Computed values

rVV10 run on Zr3SeTe5 (space group P3m1), neutral Zr vacancy (site 3 of 3), 36-atom cell, from the pure elements finished: energy of formation = 4.39 eV
DFT (LDA) run on TiSn3S6Se2 (space group R-3m), Li_i⁰ defect, 24-atom supercell, referenced to the pure elements (remark: doubtful: it includes the strain energy of another functional's geometry) finished: energy of formation = -2.66 eV
optB88-vdW run on CaRh6Ge3Sb (space group P-6m2), B_i⁰ defect, 33-atom supercell, referenced to the pure elements (remark: doubtful: it includes the strain energy of another functional's geometry) finished: energy of formation = 1.44 eV
r2SCAN+D3(BJ) run on CdHg2S3 (space group C2), v_S⁰ defect (3-fold site), 24-atom supercell, referenced to the pure elements finished: energy of formation = 1.79 eV
DFT (r2SCAN) run on UBC (space group Cmcm), neutral H interstitial, 24-atom cell, from the pure elements finished: energy of formation = 0.26 eV
r2SCAN+rVV10+SOC run on PbSn2S3 (space group P-1), neutral S vacancy (site 1 of 3), 36-atom cell, from the pure elements (remark: doubtful: it includes the strain energy of another functional's geometry) finished: energy of formation = 2.32 eV
DFT (PBEsol) run on VCr2Mn3 (space group P4/mmm), Mn_V⁰ defect, 24-atom supercell, referenced to the pure elements finished: energy of formation = 0.66 eV
r2SCAN+rVV10 run on BaAu2O2 (space group I41/amd), neutral O vacancy, 30-atom cell, from the pure elements (remark: doubtful: it includes the strain energy of another functional's geometry) finished: energy of formation = 2.50 eV